First-principles data

formula & space group & method & V/N [Å³ per atom] \\
\hline
rhombohedral Ba5 S4 Te1 & R-3m, No. 166 & r2SCAN+rVV10 & 35 \\